Calculated properties

- ZnSe:Li ([Li] = 10^17.7 cm⁻³, growth temperature 1000 °C, anion share 0.95): HSE (33% exact exchange) defect and phase energies in mass action supersaturation Δμ -0.719 eV